Computed values

crystal & space group & case & measured & functional & remark & result \\
\hline
TaV4N5 & P-6m2 & - & - & DFT-r2SCAN & - & formation energy from the elements -1.31 eV atom⁻¹ \\
ZnInTe & P-3m1 & - & - & r2SCAN+rVV10 & - & computed band gap 0.00 eV \\
GaSi2 & Imm2 & - & - & DFT-r2SCAN & - & magnetic moment per atom 0.00 Bohr magnetons per atom \\
Fe2Co & P4/mmm & - & Fe2Co (phase not stated): saturation magnetisation 2.43 T (298 K, saturation induction, approximate composition) & DFT-r2SCAN & - & largest site-resolved magnetic moment 3.04 μB; volume magnetization μ_0M 2.49 T; abs(P(E_F)) 30 %; magnetic energy difference ΔE = E_other − E_FM (lowest-energy other order) 253 meV per magnetic atom \\
thorium sesquiselenide (Th2Se3) & P-4m2 & - & - & DFT-r2SCAN & - & theoretical density 8.48 g/cc; energy relative to competing phases 55 meV per atom; cohesive energy of the solid 5.80 eV atom⁻¹; N(E_F) 0.50 per eV per atom \\
AlPO4 & I4/m & compare: structure & - & RPBE against the same structure relaxed again & - & relative energy ΔE_RPBE with respect to the trial's reported lower-energy structure 341 meV per atom \\
AgTaSb2S6 & Cc & - & - & r2SCAN+rVV10 & - & magnetic moment per atom 0.00 Bohr magnetons per atom \\
CsBi5Co6O17 & C2 & - & - & r2SCAN+rVV10 & - & theoretical density 6.65 g/cc; energy relative to competing phases 171 meV per atom; cohesive energy of the solid 4.40 eV atom⁻¹ \\
MoGa2B & P4/nmm & - & - & DFT-r2SCAN & - & volume per atom 14.7 Å^3/atom \\
Mn2ZnAl & Fm-3m & - & - & DFT-r2SCAN & - & B_0 80 GPa \\
TiIn2Ge & Pc & - & - & DFT-r2SCAN & - & magnetic moment per atom 0.00 Bohr magnetons per atom \\
dicalcium hexaborate (Ca2B6O11) & P4bm & - & - & DFT-r2SCAN & - & theoretical density 3.23 g/cc; energy relative to competing phases 143 meV per atom; cohesive energy of the solid 6.50 eV atom⁻¹ \\
CoSbO3 & P21/c & - & - & r2SCAN+U+rVV10 & - & formation energy from the elements -1.42 eV atom⁻¹ \\
Cu5FeRh6O13 & P21 & - & - & r2SCAN+U & - & computed band gap 1.01 eV \\
Fe4S3 & I4/mmm & - & - & r2SCAN+rVV10 & - & formation energy from the elements -0.25 eV atom⁻¹ \\
La2Fe3RhGe4 & P-4m2 & double counting: fixed, bands: r2scan, kelvin: 600 & - & r2SCAN+DMFT at 600 K with a fixed double counting & - & percentage of magnetic-ion-derived states at the poorer edge of the DMFT gap E_g, reported as 0 if E_g is zero or set by a wide band 0.00 % \\
Ag2CdGeO4 & C2/c & - & - & DFT-r2SCAN & - & computed direct gap E_g^dir 0.67 eV \\
PtC & P-1 & - & - & r2SCAN+rVV10 & - & theoretical density 14.35 g/cc; energy relative to competing phases 66 meV per atom; cohesive energy of the solid 6.85 eV atom⁻¹; N(E_F) 0.56 per eV per atom \\
CsRbAu2 & R-3m & - & - & DFT-r2SCAN & with spin-orbit coupling & energy relative to competing phases 81 meV per atom \\
CaGe2Bi2 & P63/mmc & - & - & DFT-r2SCAN & - & theoretical density 6.76 g/cc; energy relative to competing phases 166 meV per atom; cohesive energy of the solid 3.09 eV atom⁻¹; N(E_F) 0.17 per eV per atom \\
BiInSe2 & C2/m & (111) surface plane & - & r2SCAN+rVV10 & - & ionisation energy 4.80 eV \\
weberite-type Ag2NiCrF7 & - & (121) surface plane & - & r2SCAN+U & - & surface energy γ 0.75 J/m² \\
ZrTi2Ru & F-43m & - & - & DFT-r2SCAN & - & largest site-resolved magnetic moment 1.32 μB; volume magnetization μ_0M 0.47 T; abs(P(E_F)) 14 %; magnetic energy difference ΔE = E_other − E_FM (lowest-energy other order) 15 meV per magnetic atom \\
SrMn2P2 & I4/mmm & - & - & r2SCAN+rVV10 & - & magnetic moment per atom 0.00 Bohr magnetons per atom \\